Compound	Space group	System	measured	Method	Remark	Result
OsIr2O6	#136	-	-	PBEsol	-	magnetic moment 0.00 μB/atom
Fe8Nb7Sb8	#216	-	-	r2SCAN	-	bulk modulus 146 GPa
FePd2	I4/mmm	-	-	r2SCAN	-	bulk modulus 170 GPa
TcRu3	P63/mmc	(20-21) surface	-	r2SCAN	-	surface energy 3.19 J/m2
KNiO2	P41212	-	-	HSE06	-	calculated band gap 3.28 eV
CuAs2	P21/c	(111) surface	-	r2SCAN	-	surface energy 0.57 J/m2
GaZn3N3	#10	-	-	r2SCAN	-	shear modulus 74 GPa; Young's modulus 192 GPa
GaCu2Ge	#156	without spin polarization	-	r2SCAN	-	formation energy -0.02 eV/atom
SiB2CS2	#160	-	-	diffusion Monte Carlo on cohesion (with LDA's fixed nodes)	-	cohesive energy by diffusion Monte Carlo 5.49 eV per atom
Pd2RhMn2	#65	(151) facet	-	r2SCAN	-	surface energy 1.69 J/m2
Sn2Y2Te	#38	-	-	r2SCAN	-	formation energy -1.03 eV/atom
Ga2Mo4O9	P-3c1	-	-	derived from the RPA on the spins' coupling (on r²SCAN+U's orbitals)	-	lead of the best antiparallel order over parallel spins by the RPA 475 meV per magnetic atom
Mo3IrTe5	#2	without spin polarization	-	r²SCAN+rVV10	-	formation energy -0.28 eV/atom
CoNi2P	I-4	-	-	r²SCAN+rVV10	-	density 8.24 g/cm³; energy above competing phases 47 meV/atom; cohesive energy 4.96 eV/atom; states at Fermi level 0.70 per eV per atom
double perovskite MnNiLu2O6	-	-	-	r²SCAN+U	-	bulk modulus 201 GPa
PdSrSi	#198	(221) facet	-	r2SCAN	-	surface energy 1.13 J/m2
NbLaF7	#14	-	-	HSE06+D3	-	calculated least direct gap 3.97 eV; density 5.14 g/cm³
FeSrN2	#14	-	-	r2SCAN	-	volume 14.4 Å³/atom
MnO2H	#9	-	MnO2H (phase not stated): density = 4.3 g/cm³	r²SCAN+U	-	density 3.92 g/cm³; energy above competing phases 37 meV/atom
CuNiCoSnS4	I-4	-	-	r²SCAN+rVV10	the magnetic order is undecided	largest atomic moment 2.14 μB; magnetisation 0.00 T
ThCr2Si2-type Co2BaAs2	-	-	-	r2SCAN	-	formation energy -0.63 eV/atom
TiC8	#191	double counting: fixed, bands: pbesol, kelvin: 600	-	PBEsol+DMFT at 600 K with a fixed double counting, paramagnetic	-	paramagnet's gap by DMFT 0.0 eV; mass enhancement by DMFT 2.99; electronic heat capacity coefficient γ by DMFT, per formula unit 24.0 mJ/(mol K²); paramagnet's largest lasting local moment along one axis by DMFT 1.04 μB; largest instantaneous local moment along one axis by DMFT 1.78 μB
CuGa2RhS5	Pc	-	-	r²SCAN+rVV10	-	volume 18.7 Å³/atom
SrLa2MoO7	P21/c	-	-	G0W0 from r²SCAN	-	calculated excess of the least direct gap over the band gap by G0W0, before the exciton 0.02 eV